Calculated properties

| crystal | symmetry | functional | volume per atom [Å³/atom] |
|---|---|---|---|
| triclinic Cr3Hf4Na2O24Si3 | P-1, No. 2 | r2SCAN meta-GGA | 15.6 |
| tetragonal As4HgMgSi2 | I-4, No. 82 | r²SCAN+rVV10 | 23.4 |
| orthorhombic CaDyLuN6Ta2W | C222_1, No. 20 | r2SCAN meta-GGA | 11.6 |
| rhombohedral N2NaW | R-3m, No. 166 | rev-vdW-DF2 | 11.2 |